cubic HfOS [P2$_1$3, no. 198], sulfur interstitial by r²SCAN with HSE06 band edges => zero phonon line (electron capture at charge +2) 3.23 eV, relaxation energy (electron capture at charge +2) 1.28 eV, emission peak if radiative (electron capture at charge +2) 1.95 eV, emission width at 300 K (electron capture at charge +2) 0.65 eV
monoclinic Zn$_3$Mo$_2$O$_9$ [P2$_1$/m, no. 11], nitrogen dopant on an oxygen site, site multiplicity 2, Wyckoff letter e, coordinates 0.34 0.25 0.74 by r²SCAN with HSE06 band edges => zero phonon line (electron capture at charge 0) 2.86 eV, relaxation energy (electron capture at charge 0) 0.88 eV, mean phonon energy (electron capture at charge 0) 78 meV, lower bound on the Huang Rhys factor (electron capture at charge 0) 11.2, classical barrier to nonradiative capture (electron capture at charge 0) 1.12 eV, emission peak if radiative (electron capture at charge 0) 1.98 eV
orthorhombic YScO$_3$ [Pnma, no. 62], scandium monovacancy by r²SCAN with HSE06 band edges (remark: further charges may be stable) => zero phonon line (electron capture at charge +1) 4.66 eV, relaxation energy (electron capture at charge +1) 3.09 eV, mean phonon energy (electron capture at charge +1) 50 meV, lower bound on the Huang Rhys factor (electron capture at charge +1) 61.7, classical barrier to nonradiative capture (electron capture at charge +1) 0.20 eV, emission peak if radiative (electron capture at charge +1) 1.56 eV
Pb2SmAl3O8 [Pn-3m], bismuth at the lead position by r²SCAN with HSE06 band edges (remark: further charges may be stable; The perfect crystal gains by a distortion that a defect or a carrier set off in another calculation, so it is probably unstable at 0 K, and these numbers are for the undistorted form) => zero phonon line (hole capture at charge 0) 3.20 eV, relaxation energy (hole capture at charge 0) 1.51 eV, mean phonon energy (hole capture at charge 0) 35 meV, lower bound on the Huang Rhys factor (hole capture at charge 0) 42.8, classical barrier to nonradiative capture (hole capture at charge 0) 0.47 eV, emission peak if radiative (hole capture at charge 0) 1.68 eV